Formula	Symmetry	Method	Remark	E_form [eV/atom]
Ag₇Au₂	P3̄1m	HSE06	-	0.0
Ir2In5	C2/c	PBEsol	-	-0.2
Bi₂GaHf₃Zr₃	P6̄2m	rev-vdW-DF2	doubtful: it includes the strain energy of another functional's geometry	-0.4
Hf3PTe3	P21/m	r2SCAN	-	-1.1
Fe2Pd4SeS3	Cm	HSE06	doubtful: it includes the strain energy of another functional's geometry	-0.1
Sc5AgSeS7	R3m	HSE06	-	-1.9
Sn4Ge4Se7S5	P1	PET-MAD-S 1.6 (machine-learned potential)	doubtful: it includes the strain energy of another functional's geometry	-0.4
CoGa₂	I4/mmm	PBEsol	-	-0.2
La6Co2Ni	P-31m	PBEsol	-	-0.1
AlCu₅La₂Pd	Cm	PET-OMat-S (machine-learned potential)	-	-0.3
NbTa₂W₁₃	Amm2	r2SCAN	-	-0.1
ZrSnSSe3	Pmn21	r2SCAN+D3(BJ)	-	-1.0